When Mo2NiRh in Pmmn is calculated with r²SCAN, the ρλ figure of merit along the worst transport axis is 12.0 ×10⁻¹⁶ Ω m².
When monoclinic Ru₅NiNb₆ in C2/m is calculated with r²SCAN, the ρλ figure of merit along the worst transport axis is 19.7 ×10⁻¹⁶ Ω m².
We ran r²SCAN on Zr3Ru2Ga4 in C2/m and found that its ρλ figure of merit along the worst transport axis is 26.1 ×10⁻¹⁶ Ω m².
When LaY3 in P-6m2 is calculated with r²SCAN, the ρλ figure of merit along the worst transport axis is 25.8 ×10⁻¹⁶ Ω m² and the spin polarisation of the current is -7 %.
We ran r²SCAN on tetragonal ZnAuPtMn in I4̄m2 and found that its ρλ figure of merit along the worst transport axis is 36.4 ×10⁻¹⁶ Ω m².
When FeCo15Ni4 in P4/mmm is calculated with r²SCAN, the ρλ figure of merit along the worst transport axis is 9.51 ×10⁻¹⁶ Ω m² and the spin polarisation of the current is 69 %.
When orthorhombic Ga₄IrCa in Cmcm is calculated with r²SCAN, the ρλ figure of merit along the worst transport axis is 21.2 ×10⁻¹⁶ Ω m².
We ran r²SCAN on monoclinic AuAg₂Sr₆ in P2₁/c and found that its ρλ figure of merit along the worst transport axis is 40.4 ×10⁻¹⁶ Ω m².
When tetragonal SnFeSr₂O₆ in P4/mmm is calculated with r2SCAN+U, the ρλ figure of merit along the worst transport axis is 46.8 ×10⁻¹⁶ Ω m² and the spin polarisation of the current is 100 %.
We ran r²SCAN on tetragonal Mg₂BaGe₂ in P4/nmm and found that its ρλ figure of merit along the worst transport axis is 586 ×10⁻¹⁶ Ω m².
We ran r²SCAN on Ti2MoRu in P4/mmm and found that its ρλ figure of merit along the worst transport axis is 6.71 ×10⁻¹⁶ Ω m².
We ran r²SCAN on monoclinic Au₆La in C2/c and found that its ρλ figure of merit along the worst transport axis is 32.8 ×10⁻¹⁶ Ω m².
When monoclinic In₃CuBa₂ in Cm is calculated with r²SCAN, the ρλ figure of merit along the worst transport axis is 27.1 ×10⁻¹⁶ Ω m² and the spin polarisation of the current is 14 %.
When Pd4PtCu in P2/m is calculated with r²SCAN, the ρλ figure of merit along the worst transport axis is 11.1 ×10⁻¹⁶ Ω m² and the spin polarisation of the current is -1 %.
We ran r²SCAN on tetragonal BePt₄Co in P4/mmm and found that its ρλ figure of merit along the worst transport axis is 12.4 ×10⁻¹⁶ Ω m² and its spin polarisation of the current is 25 %.
We ran r2SCAN+rVV10 on Cu3SbTe4 in Pmn21 and found that its ρλ figure of merit along the worst transport axis is 72.3 ×10⁻¹⁶ Ω m².
When monoclinic CoTa₂Si₂ in C2/m is calculated with r²SCAN, the ρλ figure of merit along the worst transport axis is 46.2 ×10⁻¹⁶ Ω m².
When BaY2In3 in P4/mmm is calculated with r²SCAN, the ρλ figure of merit along the worst transport axis is 56.6 ×10⁻¹⁶ Ω m².
We ran r²SCAN on rhombohedral Ir₃CoCa₂ in R3̄m and found that its ρλ figure of merit along the worst transport axis is 16.0 ×10⁻¹⁶ Ω m² and its spin polarisation of the current is 5 %.
When Ba2Pd2Ga in R-3m is calculated with r2SCAN+rVV10, the ρλ figure of merit along the worst transport axis is 56.5 ×10⁻¹⁶ Ω m² and the spin polarisation of the current is 5 %.
We ran r²SCAN on Sr2Ag3Zn4Ga in P-4m2 and found that its ρλ figure of merit along the worst transport axis is 25.3 ×10⁻¹⁶ Ω m².
We ran r²SCAN on La4IrGe2 in C2/m and found that its ρλ figure of merit along the worst transport axis is 27.3 ×10⁻¹⁶ Ω m² and its spin polarisation of the current is 2 %.
When rhombohedral Hf₄CaN₅ in R3̄m is calculated with r²SCAN, the ρλ figure of merit along the worst transport axis is 36.4 ×10⁻¹⁶ Ω m².
We ran r²SCAN on monoclinic Co₇Fe₃ in C2/m and found that its ρλ figure of merit along the worst transport axis is 7.80 ×10⁻¹⁶ Ω m² and its spin polarisation of the current is 64 %.
We ran r²SCAN on monoclinic Nb₃Ta₂Ti in C2/m and found that its ρλ figure of merit along the worst transport axis is 8.71 ×10⁻¹⁶ Ω m².
When BaCaAu2Sn2 in P-3m1 is calculated with r²SCAN, the ρλ figure of merit along the worst transport axis is 33.1 ×10⁻¹⁶ Ω m².
When Ta3Mn8Ga in P3m1 is calculated with r²SCAN, the ρλ figure of merit along the worst transport axis is 52.4 ×10⁻¹⁶ Ω m².
We ran r²SCAN on orthorhombic GaMg₁₄Sb in Amm2 and found that its ρλ figure of merit along the worst transport axis is 18.0 ×10⁻¹⁶ Ω m².
When tetragonal AuHfSc₂N in P4/mmm is calculated with r²SCAN, the ρλ figure of merit along the worst transport axis is 31.1 ×10⁻¹⁶ Ω m².
When MnIrSi in P-62m is calculated with r²SCAN, the ρλ figure of merit along the worst transport axis is 39.4 ×10⁻¹⁶ Ω m² and the spin polarisation of the current is -30 %.
We ran r²SCAN on orthorhombic NiMg₁₄Y in Amm2 and found that its ρλ figure of merit along the worst transport axis is 28.1 ×10⁻¹⁶ Ω m².
When TiPt3 in P63/mmc is calculated with r²SCAN, the ρλ figure of merit along the worst transport axis is 74.0 ×10⁻¹⁶ Ω m².